First-principles data

DFT-PBEsol run on silicon diffusion along the Σ5 (210)[001] symmetric tilt grain boundary in fcc copper (remark: the same calculation in r2SCAN missed its lab check) finished: Q ∥ [001] (incl. any defect formation) = 0.84 eV, Q ∥ [1-20] (incl. any defect formation) = 1.08 eV, activation energy difference relative to bulk diffusion, along the easiest direction = -1.02 eV, effective boundary activation energy with segregation, Qgb + E_seg, minus the bulk activation energy (lowest-Q direction) = -1.40 eV